Simulation summary

compound	space group	method	computed electronic band gap [eV]	measured
rhombohedral CMoV	R-3m	DFT-r2SCAN	0.0	CMoV (hexagonal): band gap 0 eV (a metal, no gap)